Computed values

InPt$_{2}$MgLi$_{4}$ in P$\bar{4}$m2, tetragonal by DFT-r2SCAN => imaginary part of the interband dielectric function at 0.5 eV 114, imaginary part of the interband dielectric function at 0.75 eV 66, imaginary part of the interband dielectric function at 1 eV 35, imaginary part of the interband dielectric function at 1.25 eV 26, imaginary part of the interband dielectric function at 1.5 eV 15, imaginary part of the interband dielectric function at 2 eV 8.6
LaTiN2 in Pmmn by DFT-r2SCAN => imaginary part of the interband dielectric function at 3 eV 3.5, imaginary part of the interband dielectric function at 5 eV 7.7
AgSr$_{8}$ in I4/mmm, tetragonal by DFT-r2SCAN => imaginary part of the interband dielectric function at 0.5 eV 74, imaginary part of the interband dielectric function at 0.75 eV 52, imaginary part of the interband dielectric function at 1 eV 32, imaginary part of the interband dielectric function at 1.25 eV 17, imaginary part of the interband dielectric function at 1.5 eV 10, imaginary part of the interband dielectric function at 2 eV 4.8
ZrSi$_{2}$ in Pnma, orthorhombic by DFT-r2SCAN => imaginary part of the interband dielectric function at 0.5 eV 52, imaginary part of the interband dielectric function at 0.75 eV 44, imaginary part of the interband dielectric function at 1 eV 38, imaginary part of the interband dielectric function at 1.25 eV 33, imaginary part of the interband dielectric function at 1.5 eV 29, imaginary part of the interband dielectric function at 2 eV 23
CaSc4Se5 in C2/m by DFT-r2SCAN => imaginary part of the interband dielectric function at 3 eV 1.3, imaginary part of the interband dielectric function at 5 eV 8.1
Sn$_{7}$Co$_{2}$Y$_{3}$ in Cmmm, orthorhombic by DFT-r2SCAN => imaginary part of the interband dielectric function at 3 eV 16, imaginary part of the interband dielectric function at 5 eV 9.3
Zn$_{5}$Mn$_{4}$ in I4/mmm, tetragonal by DFT-r2SCAN => imaginary part of the interband dielectric function at 0.5 eV 42, imaginary part of the interband dielectric function at 0.75 eV 40, imaginary part of the interband dielectric function at 1 eV 34, imaginary part of the interband dielectric function at 1.25 eV 28, imaginary part of the interband dielectric function at 1.5 eV 24, imaginary part of the interband dielectric function at 2 eV 21
Sc$_{6}$GeAs$_{5}$ in C2/m, monoclinic by DFT-r2SCAN => imaginary part of the interband dielectric function at 3 eV 12, imaginary part of the interband dielectric function at 5 eV 8.0
BaIrIn2 in Cmcm by DFT-r2SCAN => imaginary part of the interband dielectric function at 0.5 eV 36, imaginary part of the interband dielectric function at 0.75 eV 35, imaginary part of the interband dielectric function at 1 eV 35, imaginary part of the interband dielectric function at 1.25 eV 23, imaginary part of the interband dielectric function at 1.5 eV 21, imaginary part of the interband dielectric function at 2 eV 14
Pd$_{2}$YGe$_{2}$ in I4/mmm, tetragonal by DFT-r2SCAN => imaginary part of the interband dielectric function at 3 eV 9.2, imaginary part of the interband dielectric function at 5 eV 7.9
Ir$_{3}$Zr$_{2}$Hf in Immm, orthorhombic by DFT-r2SCAN => imaginary part of the interband dielectric function at 0.5 eV 53, imaginary part of the interband dielectric function at 0.75 eV 47, imaginary part of the interband dielectric function at 1 eV 25, imaginary part of the interband dielectric function at 1.25 eV 23, imaginary part of the interband dielectric function at 1.5 eV 24, imaginary part of the interband dielectric function at 2 eV 25
Sc$_{6}$PTe$_{3}$Se$_{2}$ in C2/m, monoclinic by DFT-r2SCAN => imaginary part of the interband dielectric function at 3 eV 6.0, imaginary part of the interband dielectric function at 5 eV 8.5
La3MgGa2 in P-3m1 by DFT-r2SCAN => imaginary part of the interband dielectric function at 0.5 eV 51, imaginary part of the interband dielectric function at 0.75 eV 32, imaginary part of the interband dielectric function at 1 eV 33, imaginary part of the interband dielectric function at 1.25 eV 37, imaginary part of the interband dielectric function at 1.5 eV 33, imaginary part of the interband dielectric function at 2 eV 26
Zn$_{8}$Au$_{5}$Pd in I$\bar{4}$, tetragonal by DFT-r2SCAN => imaginary part of the interband dielectric function at 0.5 eV 220, imaginary part of the interband dielectric function at 0.75 eV 101, imaginary part of the interband dielectric function at 1 eV 58, imaginary part of the interband dielectric function at 1.25 eV 35, imaginary part of the interband dielectric function at 1.5 eV 23, imaginary part of the interband dielectric function at 2 eV 13
Zn$_{2}$Au$_{4}$Sc$_{3}$ in C2/m, monoclinic by DFT-r2SCAN => imaginary part of the interband dielectric function at 3 eV 11, imaginary part of the interband dielectric function at 5 eV 8.3
PtSc4Se2S in P2/m by DFT-r2SCAN => imaginary part of the interband dielectric function at 0.5 eV 50, imaginary part of the interband dielectric function at 0.75 eV 25, imaginary part of the interband dielectric function at 1 eV 12, imaginary part of the interband dielectric function at 1.25 eV 9.0, imaginary part of the interband dielectric function at 1.5 eV 8.6, imaginary part of the interband dielectric function at 2 eV 9.1
AgSrSb$_{2}$ in P4/nmm, tetragonal by r2SCAN+rVV10 => imaginary part of the interband dielectric function at 3 eV 6.2, imaginary part of the interband dielectric function at 5 eV 6.8
ScMoB3 in Cmcm by DFT-r2SCAN => imaginary part of the interband dielectric function at 3 eV 13, imaginary part of the interband dielectric function at 5 eV 11
Pb$_{2}$SrSb$_{2}$ in R$\bar{3}$m, rhombohedral by r2SCAN+rVV10 => imaginary part of the interband dielectric function at 0.5 eV 2.3, imaginary part of the interband dielectric function at 0.75 eV 2.2, imaginary part of the interband dielectric function at 1 eV 3.7, imaginary part of the interband dielectric function at 1.25 eV 9.8, imaginary part of the interband dielectric function at 1.5 eV 12, imaginary part of the interband dielectric function at 2 eV 20
Ga$_{2}$PtMg$_{3}$Y$_{3}$ in P$\bar{6}$2m, hexagonal by DFT-r2SCAN => imaginary part of the interband dielectric function at 0.5 eV 54, imaginary part of the interband dielectric function at 0.75 eV 40, imaginary part of the interband dielectric function at 1 eV 26, imaginary part of the interband dielectric function at 1.25 eV 21, imaginary part of the interband dielectric function at 1.5 eV 19, imaginary part of the interband dielectric function at 2 eV 23
Y$_{4}$PS$_{2}$ in C2/m, monoclinic by DFT-r2SCAN => imaginary part of the interband dielectric function at 0.5 eV 37, imaginary part of the interband dielectric function at 0.75 eV 27, imaginary part of the interband dielectric function at 1 eV 22, imaginary part of the interband dielectric function at 1.25 eV 16, imaginary part of the interband dielectric function at 1.5 eV 12, imaginary part of the interband dielectric function at 2 eV 8.5
Pd9BiSb2 in P4/mmm by DFT-r2SCAN => imaginary part of the interband dielectric function at 0.5 eV 40, imaginary part of the interband dielectric function at 0.75 eV 24, imaginary part of the interband dielectric function at 1 eV 19, imaginary part of the interband dielectric function at 1.25 eV 17, imaginary part of the interband dielectric function at 1.5 eV 30, imaginary part of the interband dielectric function at 2 eV 32
Ga$_{3}$CuY$_{2}$ in Pmm2, orthorhombic by DFT-r2SCAN => imaginary part of the interband dielectric function at 3 eV 9.6, imaginary part of the interband dielectric function at 5 eV 9.9
AsTe$_{3}$ in R$\bar{3}$m, rhombohedral by r2SCAN+rVV10 => imaginary part of the interband dielectric function at 3 eV 1.4, imaginary part of the interband dielectric function at 5 eV 0.81
Ra$_{2}$Ge in Pnma, orthorhombic by DFT-r2SCAN => imaginary part of the interband dielectric function at 3 eV 11, imaginary part of the interband dielectric function at 5 eV 3.0
Cu$_{6}$Ca$_{2}$Sb$_{5}$ in I4/mmm, tetragonal by DFT-r2SCAN => imaginary part of the interband dielectric function at 3 eV 16, imaginary part of the interband dielectric function at 5 eV 7.2
PtAgTe$_{4}$ in P2/m, monoclinic by r2SCAN+rVV10 => imaginary part of the interband dielectric function at 0.5 eV 74, imaginary part of the interband dielectric function at 0.75 eV 57, imaginary part of the interband dielectric function at 1 eV 43, imaginary part of the interband dielectric function at 1.25 eV 36, imaginary part of the interband dielectric function at 1.5 eV 32, imaginary part of the interband dielectric function at 2 eV 26
PdRh$_{2}$Mg$_{3}$ in Cmmm, orthorhombic by DFT-r2SCAN => imaginary part of the interband dielectric function at 3 eV 8.5, imaginary part of the interband dielectric function at 5 eV 5.2
Ca6Mg2O in Fm-3m by DFT-r2SCAN => imaginary part of the interband dielectric function at 3 eV 2.6, imaginary part of the interband dielectric function at 5 eV 2.2
In$_{6}$Pd$_{4}$Ca in P$\bar{6}$m2, hexagonal by DFT-r2SCAN => imaginary part of the interband dielectric function at 0.5 eV 111, imaginary part of the interband dielectric function at 0.75 eV 77, imaginary part of the interband dielectric function at 1 eV 36, imaginary part of the interband dielectric function at 1.25 eV 29, imaginary part of the interband dielectric function at 1.5 eV 24, imaginary part of the interband dielectric function at 2 eV 13
TiTaIn2 in P4/mmm by DFT-r2SCAN => imaginary part of the interband dielectric function at 0.5 eV 68, imaginary part of the interband dielectric function at 0.75 eV 43, imaginary part of the interband dielectric function at 1 eV 30, imaginary part of the interband dielectric function at 1.25 eV 21, imaginary part of the interband dielectric function at 1.5 eV 20, imaginary part of the interband dielectric function at 2 eV 18
CaAl3 in P63/mmc by DFT-r2SCAN => imaginary part of the interband dielectric function at 3 eV 15, imaginary part of the interband dielectric function at 5 eV 3.9